{"formula": "amorphous GaZnO_x (Ga/Zn = 5/1)", "case": "O atom (neighbours Ga at 1.83 Å (which has 4 O), Ga at 1.87 Å (4 O), Ga at 1.89 Å (5 O)), non-defective cell, melt-quench realization 8, spectrum broadened by 1 eV, photon energies calibrated using the experimental ZnO peak", "xc": "r2SCAN with half a core hole", "remark": "not checked against measurements; a learned potential made the glass", "peak cross-section of the O K-edge absorption (1st of 2 peaks) [Mb]": 1.48, "peak cross-section of the O K-edge absorption (2nd of 2 peaks) [Mb]": 0.44}